We ran SCAN+rVV10 on a neutral Al vacancy (site 1 of 2) in GaAlSb2 (space group C222) (24-atom cell) and found that its calculated maximum bandgap in the neighbourhood of the Fermi energy is 0.424 eV and its calculated HOMO-LUMO gap is 0.000 eV.